At the HSE06 with spin–orbit coupling level, electrons in Li3Ag2Ge3 [Pn-3m] shows a (PF/τ)_max (300 K) of 23 ×10¹⁰ W/(m K² s), a (PF/τ)_max (600 K) of 45 ×10¹⁰ W/(m K² s) and a (PF/τ)_max (900 K) of 54 ×10¹⁰ W/(m K² s).